Simulation summary

transition-state theory on optB88-vdW//r2SCAN+rVV10 (no better than guessing on published processes) run on bare Mo(110) versus amorphous Al2O3 with 7.2 F per nm², initial uptake of MoCl5 with no inhibitor, precursor at 10 Pa (remark: r2SCAN+rVV10 missed its lab check on sticking probabilities; first steps on ideal surfaces, not a film's selectivity; one patch of a glass that a learned potential made; the limits are for a further step that takes 1 s or no time; the slab has a lower form; this approach missed its lab check on selectivity; uptake on Mo(110) may be too high; uptake on fluorinated Al2O3 may be too low) finished: lower bound on log10 of the Mo(110)-to-fluorinated-Al2O3 uptake rate ratio (250 °C) = 0.0, lower bound on log10 of the Mo(110)-to-fluorinated-Al2O3 uptake rate ratio (400 °C) = 0.0, lower bound on log10 of the Mo(110)-to-fluorinated-Al2O3 uptake rate ratio (550 °C) = 0.0, upper bound on log10 of the ratio of the uptake rate on Mo(110) to that on fluorinated Al2O3 at 250 °C = 9.4, upper bound on log10 of the ratio of the uptake rate on Mo(110) to that on fluorinated Al2O3 at 400 °C = 11.5, upper bound on log10 of the ratio of the uptake rate on Mo(110) to that on fluorinated Al2O3 at 550 °C = 12.8